1. Ag4Al3 (R3m): SCAN+rVV10 (remark: doubtful) density of states within about 0.2 eV of the Fermi level 0.317 states/eV per atom
2. RhPd$_4$Ni$_4$ (I4/mmm, no. 139), (110)-oriented surface, 5.6 Å thin film: PBEsol density of states within about 0.2 eV of the Fermi level 1.517 states/eV per atom, spin polarisation near the Fermi level -57.54 %, largest spin moment on one atom 0.875 μB
3. HfRu2Ge (Fm-3m), (110) surface, 8.8 Å film: HSE12s density of states within about 0.2 eV of the Fermi level 0.302 states/eV per atom
4. NbPd (C2/m, no. 12), (100)-oriented surface, 13.6 Å thin film: PBEsol density of states within about 0.2 eV of the Fermi level 0.951 states/eV per atom
5. HfCo$_4$As$_2$ (P4$_2$/mnm, no. 136), (100)-oriented surface, 3.5 Å thin film: PBEsol density of states within about 0.2 eV of the Fermi level 1.316 states/eV per atom, spin polarisation near the Fermi level -44.98 %, largest spin moment on one atom 1.617 μB
6. CoNiCuAl$_3$ (P4mm, no. 99), (110)-oriented surface, 8.1 Å thin film: r2SCAN density of states within about 0.2 eV of the Fermi level 0.362 states/eV per atom, spin polarisation near the Fermi level -6.09 %, largest spin moment on one atom 1.083 μB
7. Ta$_4$Nb (I4/m, no. 87), (001)-oriented surface, 11.5 Å thin film: rev-vdW-DF2 density of states within about 0.2 eV of the Fermi level 1.099 states/eV per atom
8. Li2IrCl6 (lithium hexachloroiridate(IV)) (#148): r2SCAN density of states within about 0.2 eV of the Fermi level 0.468 states/eV per atom, spin polarisation near the Fermi level -83.99 %, largest spin moment on one atom 0.559 μB
9. SrCaAuAg (F$\bar{4}$3m, no. 216): HSE06 density of states within about 0.2 eV of the Fermi level 0.602 states/eV per atom, mean Fermi velocity 7.228 10⁵ m/s
10. Ca$_5$Ag (P4/mmm, no. 123), (110)-oriented surface, 5.3 Å thin film: HISS density of states within about 0.2 eV of the Fermi level 0.742 states/eV per atom
11. Si$_3$C$_2$Ge (Cm, no. 8), (010)-oriented surface, 9.3 Å thin film: vdW-DF3-opt2 density of states within about 0.2 eV of the Fermi level 0.240 states/eV per atom
12. TaSn$_4$S$_5$Se$_5$ (Cm, no. 8), atomically thin sheet, 2 ML: r2SCAN+rVV10 density of states within about 0.2 eV of the Fermi level 0.111 states/eV per atom
13. Zr3TaSi2 (Fmm2), (110) surface, 11.3 Å film: r2SCAN density of states within about 0.2 eV of the Fermi level 0.672 states/eV per atom
14. Ti$_3$Sb (Pm$\bar{3}$m, no. 221): r2SCAN density of states within about 0.2 eV of the Fermi level 1.309 states/eV per atom, mean Fermi velocity 2.415 10⁵ m/s
15. Ni$_5$Zn$_2$As (I4/mmm, no. 139), (100)-oriented surface, 3.6 Å thin film: HSE06 density of states within about 0.2 eV of the Fermi level 0.518 states/eV per atom
16. Nb$_5$S$_2$ (I4/mmm, no. 139), (110)-oriented surface, 9.5 Å thin film: BLYP density of states within about 0.2 eV of the Fermi level 0.774 states/eV per atom
17. La$_2$Pt$_6$Zn, (0001) thin film, film thickness ~12 Å, plane indexed on the ordered lattice, Ir replacing the outermost Pt atoms: mBEEF density of states within about 0.2 eV of the Fermi level 1.012 states/eV per atom
18. PtPd$_3$Au$_2$ (P4/mmm, no. 123): r2SCAN+SOC density of states within about 0.2 eV of the Fermi level 1.073 states/eV per atom
19. Pt2Al3, (11-20) film, about 8 Å thick: HSE06 density of states within about 0.2 eV of the Fermi level 0.201 states/eV per atom
20. Co$_2$ZnAl$_3$ (P4/mmm, no. 123), (110)-oriented surface, 4.0 Å thin film: HSE06 (remark: doubtful) density of states within about 0.2 eV of the Fermi level 0.288 states/eV per atom, spin polarisation near the Fermi level -26.42 %
21. Sc$_3$Cu$_2$Al (P4/mmm, no. 123), (101)-oriented surface, 9.2 Å thin film: WC density of states within about 0.2 eV of the Fermi level 1.179 states/eV per atom
22. TaRu$_2$Ge, (100) thin film, film thickness ~8 Å, plane indexed on the ordered lattice, Os replacing the outermost Ru atoms: HSE06 density of states within about 0.2 eV of the Fermi level 0.467 states/eV per atom
23. La$_2$CuAl$_6$Si$_4$ (R$\bar{3}$m, no. 166), (10$\bar{1}$1)-oriented surface, 7.2 Å thin film: r2SCAN density of states within about 0.2 eV of the Fermi level 0.306 states/eV per atom
24. BaCrS$_2$ (P4/nmm, no. 129): PBEsol density of states within about 0.2 eV of the Fermi level 0.153 states/eV per atom, spin polarisation near the Fermi level 56.71 %, largest spin moment on one atom 3.206 μB